Calculated properties

zinc-blende SiC, Mo_Si, charge +2, no free-carrier scattering by r²SCAN + T-matrix and Boltzmann transport (remark: this method missed its lab check on dopants that give free carriers; the defect's scattering is probably a little low; may not be converged in the phonon mesh) => phonon thermal conductivity at 300 K and a defect density of 1 × 10¹⁷ cm⁻³ 502 W/mK, κph (T = 300 K, n_def = 1 × 10¹⁸ cm⁻³) 480 W/mK, κ_lat(300 K) at a defect concentration of 1×10¹⁹ cm⁻³ 381 W/mK, κ_latt(300 K) at a defect concentration of 1×10²⁰ cm⁻³ 203 W/mK